First-principles data

| formula | theory | remark | calculated electronic band gap taking tail states into account [eV] |
|---|---|---|---|
| a-Si0.63Y0.25Ta0.12O1.935 | r²SCAN | a learned potential made the glass | 4.26 |